First-principles data

r²SCAN predicts that the (10-11) surface plane of hexagonal SnTaS2 (tin tantalum sulfide) (space group P63/mmc) (top layer half a plane of Sn, then S) has a perpendicular relaxation of the outermost tin atoms away from the slab's central plane of -0.38 Å.
r²SCAN gives the (001) surface plane of monoclinic BaIr2Si9 (barium iridium silicide) (space group C2/c) (top layer Si, then 2 Si) a perpendicular relaxation of the outermost silicon atoms away from the slab's central plane of -0.30 Å.
r²SCAN predicts that the (10-10) surface plane of hexagonal PrPdZn intermetallic (space group P-62m) (top layer Pr, then Pd) has a perpendicular relaxation of the outermost praseodymium atoms away from the slab's central plane of -0.18 Å.
r2SCAN+U predicts that the (010) surface plane of orthorhombic Fe1 O4 Sb1 (space group Cmmm) (top layer O, then FeSbO2) has a perpendicular relaxation of the outermost oxygen atoms away from the slab's central plane of 0.04 Å.
r2SCAN+rVV10 gives the (110) surface plane of monoclinic Sr3Al2Bi4 intermetallic (space group C2/c) (top layer Bi, then Al) a perpendicular relaxation of the outermost bismuth atoms away from the slab's central plane of 0.23 Å.
r²SCAN gives the (001) surface of AgCu2PS4 (space group I-42m) (ending in half a plane of Cu over 2 S) a perpendicular relaxation of the outermost copper atoms away from the slab's central plane of -1.03 Å.
r2SCAN+rVV10 predicts that the (101) surface plane of tetragonal Ba2 F2 Te1 (space group I4/mmm) (top layer half a plane of Te, then F) has a perpendicular relaxation of the outermost tellurium atoms away from the slab's central plane of -0.27 Å.
r²SCAN predicts that the (0001) surface of hexagonal Na3P (space group P63/mmc) (ending in Na over NaP) has a perpendicular relaxation of the outermost sodium atoms away from the slab's central plane of -0.07 Å.
r2SCAN+U gives the (001) surface plane of inverse spinel NiAl2O4 (space group P4122) (top layer half a plane of Al, then NiAlO4) a perpendicular relaxation of the outermost aluminum atoms away from the slab's central plane of -0.94 Å.
r²SCAN predicts that the (100) surface plane of orthorhombic Sr5Nb5O17 (strontium niobium oxide) (space group Pnnm) (top layer O (out of 5 O), then 4 O (out of 5 O) and O) has a perpendicular relaxation of the outermost oxygen atoms away from the slab's central plane of -0.06 Å.
r²SCAN predicts that the (001) surface of TiVP (space group Pnma) (ending in Ti over P) has a perpendicular relaxation of the outermost titanium atoms away from the slab's central plane of -0.20 Å.
r2SCAN+rVV10 predicts that the (110) surface plane of monoclinic NaErCl4 (sodium erbium chloride) (space group P2/c) (top layer Cl, then Cl) has a perpendicular relaxation of the outermost chlorine atoms away from the slab's central plane of -0.04 Å.
r²SCAN gives the (001) surface of SmMg2H7 (space group P41212) (ending in H over half a plane of H, Mg and SmH3) a perpendicular relaxation of the outermost hydrogen atoms away from the slab's central plane of -0.15 Å.
r²SCAN predicts that the (11-20) surface plane of hexagonal B1 Bi3 O9 Te1 (space group P63) (top layer Bi, then Bi and 2 O) has a perpendicular relaxation of the outermost bismuth atoms away from the slab's central plane of -0.23 Å.
r²SCAN gives the (107) surface plane of orthorhombic Ce3Rh4Si4 (cerium rhodium silicide) (space group Immm) (top layer Rh, then Rh and Si) a perpendicular relaxation of the outermost rhodium atoms away from the slab's central plane of -0.24 Å.
r²SCAN predicts that the (10-11) surface plane of hexagonal BaGe3 (barium germanide) (space group P63/mmc) (top layer 2 Ge, then Ba) has a perpendicular relaxation of the outermost germanium atoms away from the slab's central plane of -0.10 Å.